With r²SCAN, we obtain for an O atom (bonded to 2 In and 1 Zn; 3.28 Å from the defect) at an O vacancy (charge 0; the missing O was bonded to 2 In and 1 Ga; nearest metals Ga at 1.4 Å, In at 1.7 Å, In at 2.3 Å, Ga at 3.3 Å and Zn at 3.8 Å) in a-InGaZnO4 at a low density of 4.75 g/cm³ (remark: not checked against measurements; a learned potential made the glass; with the core hole its sign may differ) an O 1s binding energy shift in the initial-state approximation, relative to the O mean in the pristine film of 0.16 eV and an initial-state O 1s core-level shift (CLS) from the same atom's binding energy in the pristine structure of -0.17 eV.